r2SCAN gives the (010) surface of NaNi17CuIn36Sn5 (P1) (remark: on the NaIn3 side of (010), next to Ni) a r2SCAN activation energy for dissociation of adsorbed H$_{2}$ of 0.20 eV, an E$_{TS}$ for H$_{2}$ dissociation in r2SCAN of -0.20 eV and a r²SCAN co-adsorption energy of adjacent H$_{2}$ fragments of -0.26 eV.

r2SCAN gives the (010) facet of ZnBe$_{2}$Se$_{3}$ (Cc) (remark: on (010), next to Se and Zn) a r2SCAN activation energy for dissociation of adsorbed H$_{2}$ of 1.11 eV, a dissociative adsorption barrier of gas-phase H$_{2}$ (r2SCAN) of 1.04 eV, a r²SCAN co-adsorption energy of adjacent H$_{2}$ fragments of 0.96 eV and an E$_{TS}$ for H$_{2}$ dissociation in r2SCAN of 1.04 eV.

r2SCAN gives the (012) facet of CuInSeS (I2$_{1}$2$_{1}$2$_{1}$) (remark: on (012), nearest to In and Se) a r2SCAN activation energy for dissociation of adsorbed H$_{2}$ of 0.53 eV, a dissociative adsorption barrier of gas-phase H$_{2}$ (r2SCAN) of 0.47 eV, a r²SCAN co-adsorption energy of adjacent H$_{2}$ fragments of 0.01 eV and an E$_{TS}$ for H$_{2}$ dissociation in r2SCAN of 0.47 eV.

r2SCAN predicts that the (001) facet of orthopyroxene-type manganese metagermanate (remark: on (001), next to Mn and O) has a r2SCAN activation energy for dissociation of adsorbed H$_{2}$ of 0.99 eV, a dissociative adsorption barrier of gas-phase H$_{2}$ (r2SCAN) of 0.9 eV and an E$_{TS}$ for H$_{2}$ dissociation in r2SCAN of 0.90 eV.

r2SCAN gives the (112) facet of Y$_{6}$Mg$_{3}$O$_{2}$N$_{2}$Se$_{6}$F$_{2}$ (P$\bar{1}$) (remark: on (112), next to N and Y) a r2SCAN activation energy for dissociation of adsorbed H$_{2}$ of 0.49 eV, a dissociative adsorption barrier of gas-phase H$_{2}$ (r2SCAN) of 0.35 eV, a r²SCAN co-adsorption energy of adjacent H$_{2}$ fragments of 0.05 eV and an E$_{TS}$ for H$_{2}$ dissociation in r2SCAN of 0.35 eV.

r2SCAN gives the (011) surface of CoNi3Ge4 (Pm) (remark: on the first side of (011), next to Co) a r2SCAN activation energy for dissociation of adsorbed H$_{2}$ of 0.07 eV and an E$_{TS}$ for H$_{2}$ dissociation in r2SCAN of -0.26 eV.

r2SCAN gives the (310) surface of ScZr4N4 (I4/m) (remark: on (310), next to Zr) a r2SCAN activation energy for dissociation of adsorbed H$_{2}$ of 0.32 eV, a dissociative adsorption barrier of gas-phase H$_{2}$ (r2SCAN) of 0.09 eV and an E$_{TS}$ for H$_{2}$ dissociation in r2SCAN of 0.09 eV.

r2SCAN predicts that the (110) facet of TiRuTe (F$\bar{4}$3m) (remark: on (110), next to Ru and Ti) has a r2SCAN activation energy for dissociation of adsorbed H$_{2}$ of 0.18 eV, an E$_{TS}$ for H$_{2}$ dissociation in r2SCAN of -0.14 eV and a r²SCAN co-adsorption energy of adjacent H$_{2}$ fragments of -1.05 eV.

r2SCAN gives the (0001) facet of Gd$_{6}$WO$_{12}$ (R$\bar{3}$) (remark: on (0001), nearest to Gd and O) a r2SCAN activation energy for dissociation of adsorbed H$_{2}$ of 0.79 eV, a dissociative adsorption barrier of gas-phase H$_{2}$ (r2SCAN) of 0.69 eV, a r²SCAN co-adsorption energy of adjacent H$_{2}$ fragments of 0.68 eV and an E$_{TS}$ for H$_{2}$ dissociation in r2SCAN of 0.69 eV.

r2SCAN predicts that the (11$\bar{2}$0) facet of MgNi$_{2}$Ga$_{2}$ (P$\bar{3}$m1) (remark: on (11−20), next to Ni) has a r2SCAN activation energy for dissociation of adsorbed H$_{2}$ of 0.02 eV, an E$_{TS}$ for H$_{2}$ dissociation in r2SCAN of -0.34 eV and a r²SCAN co-adsorption energy of adjacent H$_{2}$ fragments of -1.00 eV.

r2SCAN gives the (001) facet of Y$_{4}$HfN$_{5}$ (I4/m) (remark: on the second side of (001), next to Hf and N) a r2SCAN activation energy for dissociation of adsorbed H$_{2}$ of 0.42 eV, a dissociative adsorption barrier of gas-phase H$_{2}$ (r2SCAN) of 0.31 eV, a r²SCAN co-adsorption energy of adjacent H$_{2}$ fragments of -0.18 eV and an E$_{TS}$ for H$_{2}$ dissociation in r2SCAN of 0.31 eV.

r2SCAN predicts that the (100) surface of Pd8AsS (P-4) (remark: on (100), next to Pd) has a r2SCAN activation energy for dissociation of adsorbed H$_{2}$ of 0.18 eV, an E$_{TS}$ for H$_{2}$ dissociation in r2SCAN of -0.25 eV and a r²SCAN co-adsorption energy of adjacent H$_{2}$ fragments of -0.98 eV.